Computed values

Formula, Space group, Theory, Remark, Result
wurtz-stannite Cu2MgSiS4(010)/rock-salt MgO(100) heterointerface, -, r2SCAN+rVV10 with HSE06 band edges, -, valence offset (film less substrate) 0.165 eV; conduction offset (film less substrate) -3.42 eV
Mo0.75W0.25S2 on BiTeBr, -, HSE06 with r2SCAN's spin-orbit shift, -, computed lower sheet's gap 1.41 eV; computed upper sheet's gap 2.06 eV
ilmenite-type CaSnO3(01-12)/cubic CrN(100) heterointerface, -, r2SCAN+rVV10 with HSE06 band edges, -, valence offset (film less substrate) -2.94 eV; conduction offset (film less substrate) 0.245 eV
AlB2-type ThNi2(0001)/rhombohedral AlF3(01-12) contact, -, r2SCAN+rVV10 with HSE06 band edges, this method failed a lab check: a barrier's change between two metals on one substrate, electron barrier 3.02 eV; hole barrier 7.72 eV
trigonal SrZn2As2(10-11)/cubic NaBr(100) heterointerface, -, r2SCAN+rVV10 with HSE06 band edges, -, valence offset (film less substrate) 3.47 eV; conduction offset (film less substrate) -0.781 eV
Pm-3m ScPd3(110) on F-43m BeTe(110), -, r2SCAN+rVV10 with HSE06 band edges, this method failed a lab check: a barrier's change between two metals on one substrate, electron barrier 1.39 eV; hole barrier 0.995 eV
Hf(0001)–YOF(0001) interface, -, r2SCAN+rVV10, -, spacing 1.21 Å
P63/mmc Co(0001) on F-43m AlP(111)A, -, r2SCAN+rVV10 with HSE06 band edges, this method failed a lab check: a barrier's change between two metals on one substrate, electron barrier 0.714 eV; hole barrier 1.55 eV
Pm-3m TbHg(111) on Fm-3m Cu(111), -, r2SCAN+rVV10, -, work of separation 2.41 J/m²; shortest distance across 2.57 Å; contact potential -1.09 eV
cubic ZnS(100)/γ-Bi2MoO6(100) heterointerface, -, r2SCAN+rVV10 with HSE06 band edges, -, valence offset (film less substrate) 1.04 eV; conduction offset (film less substrate) 1.40 eV
Tm on top of BeTe(001), -, r2SCAN meta-GGA, -, interface energy -1.18 J/m²
Pnnm CrB4(001) on Fm-3m LaTe(100), -, r2SCAN+rVV10, -, work of separation 2.08 J/m²; shortest distance across 2.67 Å; contact potential 1.84 eV
α-ZnAl2S4(100)/rhombohedral Al2O3(01-12), -, r2SCAN+rVV10, -, work of separation 1.15 J/m²; shortest distance across 1.82 Å; interface dipole 1.79 eV
orthorhombic SiSe2(010)/orthorhombic PbZrO3(001) heterointerface, -, r2SCAN+rVV10 with HSE06 band edges, -, valence offset (film less substrate) -1.05 eV; conduction offset (film less substrate) -1.93 eV
tetragonal ZnGeAs2(100)/kesterite Cu2ZnSnS4(100) heterointerface, -, r2SCAN+rVV10 with HSE06 band edges, -, valence offset (film less substrate) 0.538 eV; conduction offset (film less substrate) 0.230 eV
Fm-3m NbN(100) on F-43m ErNiSb(100), -, r2SCAN+rVV10, -, shortest distance across 1.84 Å; interface dipole -0.437 eV
ZrNb3C4, Pm-3m, r2SCAN meta-GGA, -, magnetic moment 0.00 μB per atom
P63/mmc TaS2(0001) on C2/m Zn2V2O7(110), -, r2SCAN+rVV10 with HSE06 band edges, this method failed a lab check: a barrier's change between two metals on one substrate, electron barrier 1.10 eV; hole barrier 2.35 eV
orthorhombic SiSe2(010)/perovskite SrBiO3(010), -, r2SCAN+rVV10, -, work of separation 0.300 J/m²; shortest distance across 3.09 Å; interface dipole -0.226 eV
Fd-3m HfW2(100) on P42/nmc HfO2(100), -, r2SCAN+rVV10 with HSE06 band edges, this method failed a lab check: a barrier's change between two metals on one substrate, electron barrier 2.04 eV; hole barrier 4.26 eV
Cr(110)–BaF2(110) interface, -, r2SCAN+rVV10, this method failed a lab check: a work of adhesion's change between two substrates, work of separation 0.600 J/m²; work of adhesion (at most twice the metal's surface energy) 0.597 J/m²; contact angle 144 degrees
tetragonal NbO2(101)/hexagonal CdS(11-20) heterointerface, -, r2SCAN+rVV10 with HSE06 band edges, -, valence offset (film less substrate) 1.44 eV; conduction offset (film less substrate) 0.761 eV
Fm-3m NaF(100) on Fm-3m CaTe(100), -, r2SCAN+rVV10 with HSE06 band edges, -, valence offset (film less substrate) -5.63 eV; conduction offset (film less substrate) 1.18 eV
Tm6Fe2Cd, Immm, r2SCAN meta-GGA, -, volume 24.3 Å³ per atom